According to HSE06 on r²SCAN geometries, a Zn atom (bonded to 4 O; 3.79 Å from the defect) at interstitial H (charge -1; as a hydroxyl; nearest metals Zn at 2.5 Å, Zn at 2.6 Å, Ga at 2.9 Å, In at 3.4 Å and Ga at 3.5 Å) in amorphous indium gallium zinc oxide with an atomic ratio of In:Ga:Zn = 1:1:2 (remark: such values missed their lab check; a learned potential made the glass; metals trap two of the electrons, and in HSE06 such forms are almost never as stable as charge +1) has a ⁶⁷Zn quadrupolar coupling constant C_Q of -24.9 MHz.